Computed values

formula; system; theory; remark; Bader charge of H [e]; rough partial volume of H [Å³]; largest displacement of a host atom (one of N) [Å]
additional H atom in a-Ta4N5; in one cell, at the most stable site, with nearby atoms Ta 1.89, Ta 1.89, Ta 2.02, N 2.12 Å away; r2SCAN; a learned potential made the glass; -0.55; 1.2; 0.08